crystal & space group & case & method & lattice thermal conductivity along the a axis within a single 100 nm grain [W/(m·K)] & phonon thermal conductivity in the b direction inside one 100 nm grain [W/(m·K)] & intragrain lattice thermal conductivity along c for a grain size of 100 nm [W/(m·K)] \\
\hline
monoclinic KMnPO3F3 & P21/c & calculated at 300 K & r2SCAN+U & 1.5 & 0.62 & 1.6 \\
tetragonal BeCdSn2As4 & I-42m & calculated at 300 K & r2SCAN+rVV10 & 6.3 & 6.3 & 3.8 \\
SrAl2Sb2 & R-3m & at 600 K & r2SCAN+rVV10 & 3.8 & 3.8 & 3.1 \\
α-spodumene (LiAlSi2O6) & - & calculated at 300 K & r2SCAN & 3.1 & 3.2 & 5.3 \\
tetragonal CaCrO4 & I41/amd & calculated at 600 K & r2SCAN & 2.0 & 2.0 & 2.8 \\
monoclinic Sr2(O2)F2 & C2/m & calculated at 300 K & r2SCAN & 4.0 & 3.6 & 4.1 \\
γ-MnO2 & C2/m & calculated at 600 K & r2SCAN+U & 11 & 28 & 8.9 \\
tetragonal Zr2RuPtBi2 & I-42d & calculated at 300 K & r2SCAN & 4.5 & 4.5 & 4.1 \\